{"compound": "Ti3Bi3LaO12", "space_group": "Pc", "method": "r²SCAN shifted to the HSE06 gap", "direct absorption onset at α = 1 μm⁻¹ [eV]": 4.22, "calculated onset energy in excess of the band gap E_g [eV]": 0.34, "direct absorption onset at α = 10 μm⁻¹ [eV]": 4.57, "linear absorption coefficient (direct transitions, 589 nm) [per μm]": 0.00, "limiting efficiency of a 0.5-micrometre-thick solar cell based on the direct absorption spectrum [%]": 0.0}
{"compound": "VBe2CsCl8", "space_group": "R-3", "method": "r²SCAN+U+rVV10 shifted to the HSE06 gap", "direct absorption onset at α = 1 μm⁻¹ [eV]": 2.80, "calculated onset energy in excess of the band gap E_g [eV]": 0.07, "direct absorption onset at α = 10 μm⁻¹ [eV]": 4.41, "linear absorption coefficient (direct transitions, 589 nm) [per μm]": 0.00, "limiting efficiency of a 0.5-micrometre-thick solar cell based on the direct absorption spectrum [%]": 6.5}
{"compound": "In2O5P", "space_group": "P-1", "method": "r²SCAN shifted to the HSE06 gap", "direct absorption onset at α = 1 μm⁻¹ [eV]": 3.59, "calculated onset energy in excess of the band gap E_g [eV]": 0.25, "direct absorption onset at α = 10 μm⁻¹ [eV]": 3.64, "linear absorption coefficient (direct transitions, 589 nm) [per μm]": 0.00, "limiting efficiency of a 0.5-micrometre-thick solar cell based on the direct absorption spectrum [%]": 0.8}
{"compound": "SmLiP4O12", "space_group": "C2/c", "method": "r²SCAN shifted to the HSE06 gap", "remark": "4f levels left out", "direct absorption onset at α = 1 μm⁻¹ [eV]": 8.44, "calculated onset energy in excess of the band gap E_g [eV]": 0.32, "direct absorption onset at α = 10 μm⁻¹ [eV]": 8.72, "linear absorption coefficient (direct transitions, 589 nm) [per μm]": 0.00, "limiting efficiency of a 0.5-micrometre-thick solar cell based on the direct absorption spectrum [%]": 0.0}
{"compound": "BaLi2SiS4", "space_group": "I-42m", "method": "r²SCAN shifted to the HSE06 gap", "direct absorption onset at α = 1 μm⁻¹ [eV]": 4.81, "calculated onset energy in excess of the band gap E_g [eV]": 1.11, "direct absorption onset at α = 10 μm⁻¹ [eV]": 4.98, "linear absorption coefficient (direct transitions, 589 nm) [per μm]": 0.00, "limiting efficiency of a 0.5-micrometre-thick solar cell based on the direct absorption spectrum [%]": 0.0}
{"compound": "ZnGaPS", "space_group": "R3m", "method": "r²SCAN shifted to the HSE06 gap", "direct absorption onset at α = 1 μm⁻¹ [eV]": 3.06, "calculated onset energy in excess of the band gap E_g [eV]": 0.28, "direct absorption onset at α = 10 μm⁻¹ [eV]": 3.67, "linear absorption coefficient (direct transitions, 589 nm) [per μm]": 0.00, "limiting efficiency of a 0.5-micrometre-thick solar cell based on the direct absorption spectrum [%]": 4.4}
{"compound": "C12H8MnN2O4", "space_group": "C2/c", "method": "r²SCAN+rVV10 shifted to the HSE06 gap", "direct absorption onset at α = 1 μm⁻¹ [eV]": 3.43, "calculated onset energy in excess of the band gap E_g [eV]": 0.21, "direct absorption onset at α = 10 μm⁻¹ [eV]": 5.51, "linear absorption coefficient (direct transitions, 589 nm) [per μm]": 0.00, "limiting efficiency of a 0.5-micrometre-thick solar cell based on the direct absorption spectrum [%]": 1.6}
{"compound": "Ba4Zr3TiO12", "space_group": "I4mm", "method": "r²SCAN shifted to the HSE06 gap", "direct absorption onset at α = 1 μm⁻¹ [eV]": 4.43, "calculated onset energy in excess of the band gap E_g [eV]": 0.28, "direct absorption onset at α = 10 μm⁻¹ [eV]": 4.88, "linear absorption coefficient (direct transitions, 589 nm) [per μm]": 0.00, "limiting efficiency of a 0.5-micrometre-thick solar cell based on the direct absorption spectrum [%]": 0.0}
{"compound": "RbP2IO8", "space_group": "C2/m", "method": "r²SCAN shifted to the HSE06 gap with spin–orbit coupling", "direct absorption onset at α = 1 μm⁻¹ [eV]": 3.61, "calculated onset energy in excess of the band gap E_g [eV]": 0.19, "direct absorption onset at α = 10 μm⁻¹ [eV]": 3.64, "linear absorption coefficient (direct transitions, 589 nm) [per μm]": 0.00, "limiting efficiency of a 0.5-micrometre-thick solar cell based on the direct absorption spectrum [%]": 0.8}
{"compound": "C28H28CoN2O12", "space_group": "P-1", "method": "r²SCAN+rVV10 shifted to the HSE06 gap", "direct absorption onset at α = 1 μm⁻¹ [eV]": 3.26, "calculated onset energy in excess of the band gap E_g [eV]": 0.01, "direct absorption onset at α = 10 μm⁻¹ [eV]": 5.05, "linear absorption coefficient (direct transitions, 589 nm) [per μm]": 0.00, "limiting efficiency of a 0.5-micrometre-thick solar cell based on the direct absorption spectrum [%]": 1.7}
{"compound": "RbTa(PO4)2", "space_group": "C2/m", "method": "r²SCAN shifted to the HSE06 gap", "direct absorption onset at α = 1 μm⁻¹ [eV]": 5.26, "calculated onset energy in excess of the band gap E_g [eV]": 0.18, "direct absorption onset at α = 10 μm⁻¹ [eV]": 5.46, "linear absorption coefficient (direct transitions, 589 nm) [per μm]": 0.00, "limiting efficiency of a 0.5-micrometre-thick solar cell based on the direct absorption spectrum [%]": 0.0}
{"compound": "MgNaAsO4", "space_group": "Pnma", "method": "r²SCAN shifted to the HSE06 gap", "direct absorption onset at α = 1 μm⁻¹ [eV]": 5.93, "calculated onset energy in excess of the band gap E_g [eV]": 0.30, "direct absorption onset at α = 10 μm⁻¹ [eV]": 6.61, "linear absorption coefficient (direct transitions, 589 nm) [per μm]": 0.00, "limiting efficiency of a 0.5-micrometre-thick solar cell based on the direct absorption spectrum [%]": 0.0}
{"compound": "Cu2LiKCl4", "space_group": "I222", "method": "r²SCAN+rVV10 shifted to the HSE06 gap", "direct absorption onset at α = 1 μm⁻¹ [eV]": 4.65, "calculated onset energy in excess of the band gap E_g [eV]": 1.10, "direct absorption onset at α = 10 μm⁻¹ [eV]": 4.93, "linear absorption coefficient (direct transitions, 589 nm) [per μm]": 0.00, "limiting efficiency of a 0.5-micrometre-thick solar cell based on the direct absorption spectrum [%]": 0.0}
{"compound": "BiCO3F", "space_group": "P-62m", "method": "r²SCAN shifted to the HSE06 gap with spin–orbit coupling", "direct absorption onset at α = 1 μm⁻¹ [eV]": 4.32, "calculated onset energy in excess of the band gap E_g [eV]": 0.24, "direct absorption onset at α = 10 μm⁻¹ [eV]": 4.64, "linear absorption coefficient (direct transitions, 589 nm) [per μm]": 0.00, "limiting efficiency of a 0.5-micrometre-thick solar cell based on the direct absorption spectrum [%]": 0.0}
{"compound": "LiBeN", "space_group": "P21/c", "method": "r²SCAN shifted to the HSE06 gap", "direct absorption onset at α = 1 μm⁻¹ [eV]": 4.69, "calculated onset energy in excess of the band gap E_g [eV]": 0.80, "direct absorption onset at α = 10 μm⁻¹ [eV]": 5.26, "linear absorption coefficient (direct transitions, 589 nm) [per μm]": 0.00, "limiting efficiency of a 0.5-micrometre-thick solar cell based on the direct absorption spectrum [%]": 0.0}
{"compound": "PuBaCl6", "space_group": "R-3", "method": "r²SCAN+rVV10 shifted to the HSE06 gap", "direct absorption onset at α = 1 μm⁻¹ [eV]": 2.95, "calculated onset energy in excess of the band gap E_g [eV]": 0.13, "direct absorption onset at α = 10 μm⁻¹ [eV]": 4.00, "linear absorption coefficient (direct transitions, 589 nm) [per μm]": 0.00, "limiting efficiency of a 0.5-micrometre-thick solar cell based on the direct absorption spectrum [%]": 2.9}
{"compound": "RbLiSeCl6", "space_group": "P312", "method": "r²SCAN+rVV10 shifted to the HSE06 gap", "direct absorption onset at α = 1 μm⁻¹ [eV]": 3.94, "calculated onset energy in excess of the band gap E_g [eV]": 0.05, "direct absorption onset at α = 10 μm⁻¹ [eV]": 3.94, "linear absorption coefficient (direct transitions, 589 nm) [per μm]": 0.00, "limiting efficiency of a 0.5-micrometre-thick solar cell based on the direct absorption spectrum [%]": 0.1}
{"compound": "Zr3In2OF12", "space_group": "R-3m", "method": "r²SCAN shifted to the HSE06 gap", "direct absorption onset at α = 1 μm⁻¹ [eV]": 4.45, "calculated onset energy in excess of the band gap E_g [eV]": 0.16, "direct absorption onset at α = 10 μm⁻¹ [eV]": 5.31, "linear absorption coefficient (direct transitions, 589 nm) [per μm]": 0.00, "limiting efficiency of a 0.5-micrometre-thick solar cell based on the direct absorption spectrum [%]": 0.0}
{"compound": "CoBaF5", "space_group": "C2/m", "method": "r²SCAN+U shifted to the HSE06 gap", "direct absorption onset at α = 1 μm⁻¹ [eV]": 4.79, "calculated onset energy in excess of the band gap E_g [eV]": 0.73, "direct absorption onset at α = 10 μm⁻¹ [eV]": 5.00, "linear absorption coefficient (direct transitions, 589 nm) [per μm]": 0.00, "limiting efficiency of a 0.5-micrometre-thick solar cell based on the direct absorption spectrum [%]": 0.0}
{"compound": "Ti2LaNaO6", "space_group": "R3", "method": "r²SCAN shifted to the HSE06 gap", "direct absorption onset at α = 1 μm⁻¹ [eV]": 3.97, "calculated onset energy in excess of the band gap E_g [eV]": 0.16, "direct absorption onset at α = 10 μm⁻¹ [eV]": 4.31, "linear absorption coefficient (direct transitions, 589 nm) [per μm]": 0.00, "limiting efficiency of a 0.5-micrometre-thick solar cell based on the direct absorption spectrum [%]": 0.0}
{"compound": "ZnMnGa4S8", "space_group": "P-4", "method": "r²SCAN shifted to the HSE06 gap", "direct absorption onset at α = 1 μm⁻¹ [eV]": 3.55, "calculated onset energy in excess of the band gap E_g [eV]": 0.12, "direct absorption onset at α = 10 μm⁻¹ [eV]": 4.21, "linear absorption coefficient (direct transitions, 589 nm) [per μm]": 0.00, "limiting efficiency of a 0.5-micrometre-thick solar cell based on the direct absorption spectrum [%]": 1.1}
{"compound": "Mo3NaFr2F12", "space_group": "R-3m", "method": "r²SCAN+U shifted to the HSE06 gap", "direct absorption onset at α = 1 μm⁻¹ [eV]": 4.77, "calculated onset energy in excess of the band gap E_g [eV]": 1.28, "direct absorption onset at α = 10 μm⁻¹ [eV]": 7.65, "linear absorption coefficient (direct transitions, 589 nm) [per μm]": 0.00, "limiting efficiency of a 0.5-micrometre-thick solar cell based on the direct absorption spectrum [%]": 0.0}
{"compound": "Na2V3F8", "space_group": "C2/m", "method": "r²SCAN+U shifted to the HSE06 gap", "direct absorption onset at α = 1 μm⁻¹ [eV]": 5.12, "calculated onset energy in excess of the band gap E_g [eV]": 1.63, "direct absorption onset at α = 10 μm⁻¹ [eV]": 5.73, "linear absorption coefficient (direct transitions, 589 nm) [per μm]": 0.00, "limiting efficiency of a 0.5-micrometre-thick solar cell based on the direct absorption spectrum [%]": 0.0}
{"compound": "Cs5HI4", "space_group": "I4", "method": "r²SCAN+rVV10 shifted to the HSE06 gap", "direct absorption onset at α = 1 μm⁻¹ [eV]": 4.37, "calculated onset energy in excess of the band gap E_g [eV]": 0.30, "direct absorption onset at α = 10 μm⁻¹ [eV]": 4.54, "linear absorption coefficient (direct transitions, 589 nm) [per μm]": 0.00, "limiting efficiency of a 0.5-micrometre-thick solar cell based on the direct absorption spectrum [%]": 0.0}